DFT results

r2SCAN on r2SCAN+rVV10 geometries gives a surface O atom (bonded to 2 Si, and to Al of the adsorbate; 1.5 Å below the adsorbate-free surface's top heavy atom) beside intact adsorbed AlEt3 on am-SiO₂ with a surface concentration of 4.1 Si-CH₃ moieties per nm² (at a coverage of 0.69/nm²) (remark: one small patch, and a learned potential made the glass; at best metastable, as a reacted form is lower) a Bader effective charge of oxygen in the ground state of -1.66 e and an atoms-in-molecules (AIM) charge on O with the core vacancy present and its charge counted of -0.95 e.

r2SCAN on r2SCAN+rVV10 geometries gives a surface O atom (bonded to 2 Hf, and to C of the adsorbate; 0.6 Å below the adsorbate-free surface's top heavy atom) beside intact adsorbed hexafluorobutadiene on hydroxylated monoclinic HfO2(-111), with 2.3 terminal OH and 2.3 bridging OH per nm² (coverage 0.76 per nm²) (remark: a bond of the surface opens) a Bader effective charge of oxygen in the ground state of -1.29 e and an atoms-in-molecules (AIM) charge on O with the core vacancy present and its charge counted of -0.75 e.

r2SCAN on r2SCAN+rVV10 geometries gives an O atom (bonded to O and Al of the surface) of adsorbed atomic O on bare α-Al2O3(0001) (coverage 0.73 per nm²) (remark: less sure, as electrons probably drifted into a level that the hole pulls down) an atoms-in-molecules (AIM) charge on O with the core vacancy present and its charge counted of -0.39 e and a number of electrons gained by the adsorbate on core-hole formation from Bader analysis, which overestimates the charge transfer of 0.71.

r²SCAN gives interstitial H in InGaZnO4 (space group P2/m) (Ga and Zn ordered in rows, charge +1) a Bader charge on a single O atom at 1.0 Å from the defect centre of -1.31 e, an average Bader charge of 2 O atoms 2.1 Å from the defect center of -1.29 e, an average Bader charge of 2 Zn atoms 2.2 Å from the defect center of 1.33 e, a Bader charge on a single O atom at 2.2 Å from the defect centre of -1.30 e, a Bader charge on a single Ga atom at 2.3 Å from the defect centre of 1.94 e and a Bader charge on a single In atom at 2.3 Å from the defect centre of 1.91 e.